Simulation summary

butanal adsorbed on dried amorphous SiO2, with strained, exposed Si and 1.4 free OH per nm², intact molecule, surface coverage 0.69 nm^-2 by r2SCAN+rVV10 (remark: one small patch, and a learned potential made the glass; the surface is metastable, as it has a lower form; at best metastable, as a reacted form is lower in r2SCAN+rVV10) → E_def(surface) 0.88 eV, deformation energy of the adsorbate 0.16 eV, ΔE_int of the deformed adsorbate and slab -2.34 eV, nonlocal dispersion contribution to the adsorption energy -0.29 eV
butanal adsorbed on amorphous Si2N2O with 1.7 NH2, 3.4 OH and 3.4 NH per nm², intact molecule, surface coverage 0.85 nm^-2 by r2SCAN+rVV10 (remark: one small patch, and a learned potential made the glass; the surface is metastable, as it has a lower form) → E_def(surface) 3.13 eV, deformation energy of the adsorbate 2.15 eV, ΔE_int of the deformed adsorbate and slab -6.62 eV, nonlocal dispersion contribution to the adsorption energy -0.36 eV
GaEt3 adsorbed on hydroxylated α-Al2O3(0001), with 15.3 bridging OH per nm², intact molecule, surface coverage 0.73 nm^-2 by r2SCAN+rVV10 → E_def(surface) 0.21 eV, deformation energy of the adsorbate 0.59 eV, ΔE_int of the deformed adsorbate and slab -2.09 eV, nonlocal dispersion contribution to the adsorption energy -0.59 eV
SiH3(NEt2) adsorbed on Ir(111), with a quarter layer of O in fcc hollows (2×2), intact molecule, surface coverage 0.98 nm^-2 by r2SCAN+rVV10 (remark: at best metastable, as a reacted form is lower in r2SCAN+rVV10) → E_def(surface) 0.05 eV, deformation energy of the adsorbate 0.47 eV, ΔE_int of the deformed adsorbate and slab -1.75 eV, nonlocal dispersion contribution to the adsorption energy -0.66 eV